First-principles data

| compound | space group | functional | remark | result |
|---|---|---|---|---|
| Cmcm NbB(111) on R-3 CaPdF6(01-12) | - | r2SCAN+rVV10 | - | minimum distance across the interface d_min 1.39 angstrom; interfacial dipole -2.56 eV |
| MgGaAlTe4 | I-4, no. 82 | r2SCAN+rVV10 | - | W_ad on Ag(001) (r²SCAN+rVV10) 0.61 J m⁻²; r2SCAN+rVV10 interfacial energy with Ag(001) 1.20 J m⁻²; adhesion-to-cohesion ratio for contact with silver (001) at the r²SCAN-rVV10 level 0.24 |
| orthorhombic Pd7Se4 (010) on a monoclinic SrSiO3 (11-1) substrate | - | r2SCAN+rVV10 | this method failed a lab check: work of separation | work per unit area to separate the interface into two free surfaces 0.962 J m⁻² |
| vertical MoSSe/MoSi2N4 heterostructure of monolayers | - | r2SCAN+rVV10 with HSE06 band edges | - | conduction-band edge of MoSSe above that of MoSi2N4 -0.0312 eV |
| Fd-3m Si(100) on Fm-3m SrO(100) | - | r2SCAN+rVV10 with HSE06 band edges | - | valence-band edge of Si above that of SrO 3.10 eV; conduction-band edge of Si above that of SrO -0.563 eV |
| Ba2CaP2 | Cmcm | r2SCAN+rVV10 | - | compression modulus 38 GPa |
| face-centered cubic Pt (111) on a rhombohedral Bi2Te2S (0001) substrate | - | r2SCAN+rVV10 | this method failed a lab check: work of separation | work per unit area to separate the interface into two free surfaces 1.38 J m⁻² |
| single-layer ZrSe2 in contact with Ag (111) | - | r2SCAN+rVV10 with HSE06 band edges | this method failed a lab check: a barrier's change between two contacts, against spectra | electron barrier height 0.212 eV; hole barrier height 0.830 eV |